Computed values

Cu16RuSi7O24 in P1 / B3LYP / density: 4.18 g/cm³